compound & system & functional & remark & result \\
\hline
surface-hydroxylated m-ZrO2(-111) (4.5 OH_br/nm²) & Zr atom (in C5H6OZr; bonded to O and 5 C, and to 3 O of the surface) of the adsorbed product of the step (O)2Zr(C5H5)(NMe2)* + H2O → (O)2Zr(C5H5)(OH)* + HNMe2 (earlier: ZrCp(NMe2)3 binds at O-H and loses NMe2 as HNMe2, then the grafted group loses NMe2 as HNMe2 to another O-H), coverage 0.75 per nm² & HSE06 ΔSCF on r2SCAN+rVV10 geometries & its lab check passed, but had no case like this; the product may have lower forms; less sure for a transition metal in a compound & core-level Zr 3d5/2 binding-energy shift (relative to the substrate's own line) -0.32 eV \\
dried a-SiO2 slab with a free OH coverage of 1.4 nm⁻² and strained Si exposed at the surface & Zr atom (bonded to 4 Cl, and to O of the surface) of intact adsorbed ZrCl4, coverage 0.69 per nm² & PBEsol ΔSCF on r2SCAN+rVV10 geometries & not checked against measurements; one small patch, and a learned potential made the glass; the surface is metastable, as it has a lower form; at best metastable, as a reacted form is lower; less sure for a transition metal in a compound & core-level Zr 3d5/2 binding-energy shift (relative to Zr bonded to 4 Cl in gaseous ZrCl4) -1.09 eV \\
Mo(110), with half a layer of O in threefold hollows (2×1) & Zr atom (bonded to 4 N, and to 2 O of the surface) of intact adsorbed Zr(NMe2)4, coverage 0.89 per nm² & PBEsol ΔSCF on r2SCAN+rVV10 geometries & not checked against measurements; partly dissociated, with a bond stretched by over 18%; less sure for a transition metal in a compound & core-level Zr 3d5/2 binding-energy shift (relative to Zr bonded to 4 N in gaseous Zr(NMe2)4, after adding the adsorbate-free surface's work function) 0.73 eV \\
Al2O3(0001) (α phase, clean surface) & Zr atom (bonded to 4 Cl, and to 3 O of the surface) of intact adsorbed ZrCl4, coverage 0.73 per nm² & PBEsol ΔSCF on r2SCAN+rVV10 geometries & not checked against measurements; less sure, as electrons probably drifted into a level that the hole pulls down; less sure for a transition metal in a compound & core-level Zr 3d5/2 binding-energy shift (relative to Zr bonded to 4 Cl in gaseous ZrCl4) -1.42 eV \\
Si(100)-(2×1), with one NH2 and one H on each dimer, and every NH2 on the same side of the row & Zr atom (bonded to 4 Cl, and to 2 N of the surface) of intact adsorbed ZrCl4, coverage 0.85 per nm² & r2SCAN ΔSCF on r2SCAN+rVV10 geometries & not checked against measurements; less sure, as electrons probably drifted into a level that the hole pulls down; less sure for a transition metal in a compound & core-level Zr 3d5/2 binding-energy shift (relative to Zr bonded to 4 Cl in gaseous ZrCl4) -3.07 eV; final-state (screening) part of the Zr 3d5/2 shift (relative to Zr bonded to 4 Cl in gaseous ZrCl4) -1.59 eV \\